[r2SCAN meta-GGA] rhombohedral Pd2RhSc4Zn (space group R-3m): absorptive part of the interband relative permittivity at 3 eV = 6.9, absorptive part of the interband relative permittivity at 5 eV = 11
[r2SCAN+rVV10] monoclinic AgBa2Sb2 (space group C2/m): absorptive part of the interband relative permittivity at 0.5 eV = 0.10, absorptive part of the interband relative permittivity at 0.75 eV = 0.45, absorptive part of the interband relative permittivity at 1 eV = 2.2, absorptive part of the interband relative permittivity at 1.25 eV = 4.5, absorptive part of the interband relative permittivity at 1.5 eV = 9.3, absorptive part of the interband relative permittivity at 2 eV = 15
[r2SCAN meta-GGA] tetragonal Ca2Ge4Ir3Ti (space group P-4m2): absorptive part of the interband relative permittivity at 3 eV = 7.7, absorptive part of the interband relative permittivity at 5 eV = 6.5
[r2SCAN meta-GGA] La2Pd4InGa (space group P-3m1): absorptive part of the interband relative permittivity at 0.5 eV = 74, absorptive part of the interband relative permittivity at 0.75 eV = 37, absorptive part of the interband relative permittivity at 1 eV = 20, absorptive part of the interband relative permittivity at 1.25 eV = 13, absorptive part of the interband relative permittivity at 1.5 eV = 11, absorptive part of the interband relative permittivity at 2 eV = 7.5
[r2SCAN meta-GGA] Zr3Rh7Si4 (space group C2/m): absorptive part of the interband relative permittivity at 3 eV = 18, absorptive part of the interband relative permittivity at 5 eV = 8.7
[r2SCAN meta-GGA] cubic Ba2CuPdZn6 (space group Fm-3m): absorptive part of the interband relative permittivity at 3 eV = 10, absorptive part of the interband relative permittivity at 5 eV = 5.0
[r2SCAN meta-GGA] orthorhombic ordered LaGe0.5Si1.5 (space group Pmm2): absorptive part of the interband relative permittivity at 3 eV = 9.8, absorptive part of the interband relative permittivity at 5 eV = 7.7
[r2SCAN+rVV10] tetragonal AlBaPd (space group P4/nmm): absorptive part of the interband relative permittivity at 3 eV = 5.1, absorptive part of the interband relative permittivity at 5 eV = 3.8
[r2SCAN meta-GGA] tetragonal PtZnZr2 (space group P4/mmm): absorptive part of the interband relative permittivity at 3 eV = 11, absorptive part of the interband relative permittivity at 5 eV = 13
[r2SCAN meta-GGA] tetragonal Ca2Co (space group I4/mmm): absorptive part of the interband relative permittivity at 0.5 eV = 4.0, absorptive part of the interband relative permittivity at 0.75 eV = 28, absorptive part of the interband relative permittivity at 1 eV = 41, absorptive part of the interband relative permittivity at 1.25 eV = 30, absorptive part of the interband relative permittivity at 1.5 eV = 19, absorptive part of the interband relative permittivity at 2 eV = 13
[r2SCAN meta-GGA] monoclinic AgMgZn3 (space group P21/m): absorptive part of the interband relative permittivity at 0.5 eV = 108, absorptive part of the interband relative permittivity at 0.75 eV = 70, absorptive part of the interband relative permittivity at 1 eV = 47, absorptive part of the interband relative permittivity at 1.25 eV = 42, absorptive part of the interband relative permittivity at 1.5 eV = 33, absorptive part of the interband relative permittivity at 2 eV = 24
[r2SCAN meta-GGA] CaScMg2Au4 (space group R-3m): absorptive part of the interband relative permittivity at 3 eV = 6.7, absorptive part of the interband relative permittivity at 5 eV = 5.3
[r2SCAN meta-GGA] YPtZn2Ga (space group Imm2): absorptive part of the interband relative permittivity at 0.5 eV = 76, absorptive part of the interband relative permittivity at 0.75 eV = 42, absorptive part of the interband relative permittivity at 1 eV = 30, absorptive part of the interband relative permittivity at 1.25 eV = 29, absorptive part of the interband relative permittivity at 1.5 eV = 24, absorptive part of the interband relative permittivity at 2 eV = 12
[r2SCAN meta-GGA] L10 CoPd: absorptive part of the interband relative permittivity at 0.5 eV = 34, absorptive part of the interband relative permittivity at 0.75 eV = 36, absorptive part of the interband relative permittivity at 1 eV = 35, absorptive part of the interband relative permittivity at 1.25 eV = 37, absorptive part of the interband relative permittivity at 1.5 eV = 33, absorptive part of the interband relative permittivity at 2 eV = 20
[r2SCAN meta-GGA] Nb12AlSn3 (space group Pmmm): absorptive part of the interband relative permittivity at 0.5 eV = 91, absorptive part of the interband relative permittivity at 0.75 eV = 53, absorptive part of the interband relative permittivity at 1 eV = 34, absorptive part of the interband relative permittivity at 1.25 eV = 38, absorptive part of the interband relative permittivity at 1.5 eV = 32, absorptive part of the interband relative permittivity at 2 eV = 26
[r2SCAN meta-GGA] tetragonal AuGa2Pt9 (space group P4/mmm): absorptive part of the interband relative permittivity at 3 eV = 13, absorptive part of the interband relative permittivity at 5 eV = 5.8